{"compound": "C6H22N4O16P4Zn4", "space_group": "P-1", "method": "r²SCAN+rVV10", "second-order elastic constant C11 [GPa]": 62.2, "second-order elastic constant C12 [GPa]": 33.1, "second-order elastic constant C13 [GPa]": 37.8, "second-order elastic constant C22 [GPa]": 70.8, "second-order elastic constant C23 [GPa]": 24.9, "second-order elastic constant C33 [GPa]": 110}
{"compound": "Er2Zn17", "space_group": "R-3m", "method": "r2SCAN meta-GGA", "second-order elastic constant C11 [GPa]": 184, "second-order elastic constant C12 [GPa]": 59.8, "second-order elastic constant C13 [GPa]": 49.2, "second-order elastic constant C33 [GPa]": 194, "second-order elastic constant C44 [GPa]": 61.0, "second-order elastic constant C14 [GPa]": -3.0}